Task: estimate the r2SCAN meta-GGA result for an O atom (bonded to 2 In and 2 Zn; 3.82 Å from the defect) at interstitial H (charge -1; as a hydroxyl; nearest metals Zn at 2.4 Å, Zn at 2.6 Å, Zn at 2.7 Å, Zn at 2.7 Å and Zn at 2.9 Å) in a-In-Zn-O (cation ratio In:Zn = 1:1) (remark: not checked against measurements; a learned potential made the glass; it may ionize in a larger cell; metals trap two of the electrons, and in HSE06 such forms are almost never as stable as charge +1; includes a lasting rearrangement of the glass; without the cell's charged background, about 0.2 eV higher per unit of positive charge; with the core hole its sign may differ).
Answer: initial-state O 1s core-level shift (CLS) from the mean O binding energy in the defect-free film -0.07 eV and initial-state O 1s core-level binding energy shift relative to the same atom in the defect-free structure -0.22 eV

Q: What does r2SCAN on r2SCAN+rVV10 geometries give for a T-phase (P42/nmc) Hf0.5Zr0.5O2 (101) film with 5 layers of metal ions and vacuum on both sides (hkl relative to a 3.6 Å × 3.6 Å × 5.2 Å cell, alternating Hf and Zr cation planes, each surface covered with 3 NH3 per 45 Å² cell) (remark: not checked against measurements)?
A: The ΔE_bulk of the parent phase relative to the m-phase (P21/c) is 114.1 meV per cation.

Task: estimate the rev-vdW-DF2 result for the surface reaction Al(CH3)2Cl_ads → Al(CH3)2_ads + Cl_ads on NiAl(110), Al/Ni termination (remark: this method missed its lab check; the saddle has no imaginary mode on a rigid slab).
Answer: activation barrier relative to the adsorbed reactant 0.21 eV and ETS relative to the gas-phase reactant -0.95 eV

Q: What does RPBE//rev-vdW-DF2 give for the MoBr4 adsorbate on the Si termination of hexagonal MoSi2(10-11) (remark: the same calculation in rev-vdW-DF2 missed its lab check on binding energies; the surface itself rearranges)?
A: The ΔG_ads (harmonic approximation, 200 °C, 10 Pa) is 0.20 eV, the ΔG_ads (harmonic approximation, 300 °C, 10 Pa) is 0.50 eV and the ΔG_ads (harmonic approximation, 400 °C, 10 Pa) is 0.80 eV.

Q: What does r2SCAN-D4/SMD//B3LYP-D4 give for the aqueous-phase reaction of H3PO4 with Al(OH)2(SbH2)(H2O) to form P(O)(OH)2(OAl(OH)2(H2O)) and SbH3 (purely implicit solvation in pure water, undissociated molecules at 1 M) (remark: checked against only a few measurements)?
A: The Gibbs free energy of reaction at 25 °C is -126.6 kJ mol⁻¹.

Q: What does r2SCAN meta-GGA give for O_i-H_i in silicon-I (charge -1, Cs symmetry, atom: the defect's O, with 2 Si as neighbours)?
A: The bond angle θ(Si-O-Si) is 174 °.

Task: estimate the r2SCAN + spin-orbit coupling + Boltzmann transport with a constant relaxation time result for NaPt3B (P6/mmm) (r2SCAN structure) (remark: the same calculation in r2SCAN missed its lab check on Hall coefficients for a constant mean free path; a component's sign depends on the scattering that is assumed).
Answer: initial slope dρ_H/dB of the ordinary Hall resistivity for B ∥ a at 295 K (negative if electron-like) -0.420 ×10⁻¹⁰ m³/C, ordinary weak-field Hall coefficient at 295 K with the field along the c axis (negative for electron-like carriers) -1.44 ×10⁻¹⁰ m³/C and direction-averaged ordinary low-field Hall coefficient RH at 295 K (negative for electrons) -0.759 ×10⁻¹⁰ m³/C

Task: estimate the optB88-vdW//rev-vdW-DF2 result for the reaction Ru(chd)(CO)3* → Ru(chd)(CO)2* + CO* on Ru(0001) (chd: 1,3-cyclohexadiene) (remark: the same calculation in rev-vdW-DF2 missed its lab check).
Answer: activation barrier relative to the adsorbed reactant 0.11 eV and ETS relative to the gas-phase reactant -3.34 eV

Q: What does ωB97M-V//ωB97X-D3(BJ) give for gaseous MoHCl2 (name: dichlorohydridomolybdenum)?
A: The Mo 4d character of the vertically ionized orbital is 69 %, the Cl 3p character of the vertically ionized orbital is 28 % and the rms radius of the orbital vacated by ionization without geometry relaxation is 1.6 Å.

Task: estimate the DFT (PBEsol) result for InCuY (#189) (r2SCAN lattice parameters and atomic positions).
Answer: product of bulk resistivity and electron mean free path for current along a, with constant mean free path 36.0 ×10⁻¹⁶ Ω m², resistivity–mean free path product for transport along c, constant-λ approximation 10.1 ×10⁻¹⁶ Ω m² and ρλ product (constant mean free path, from the direction-averaged conductivity) 19.4 ×10⁻¹⁶ Ω m²

Task: estimate the B2GP-PLYP-D3(BJ)//ωB97X-D3(BJ) result for loss of neutral CHF2CF2O on electron ionization of gaseous CF3CH2OCF2CHF2 to leave a rearranged CF3CH2⁺ cation and 2 free electrons (parent molecule: 1,1,2,2-tetrafluoroethyl 2,2,2-trifluoroethyl ether) (remark: this method's mean absolute error is over its lab check's limit).
Answer: thermodynamic threshold energy at 0 K 12.87 eV

Q: What does r2SCAN+rVV10 give for the reaction C4H10N* → C4H9N + H* at a full inhibitor layer of butylamine (bound by BuNH2 → C4H10N* + ½ H2; 5.9 per nm²) on pristine Mo(110) (1.54 nm² periodic slab model) (remark: this method missed its lab check on layers' densities and losses)?
A: The reaction energy to the adsorbed products is -0.30 eV, the reaction energy after desorption of the gaseous product is 1.94 eV and the energy of desorption of the volatile product is 2.24 eV.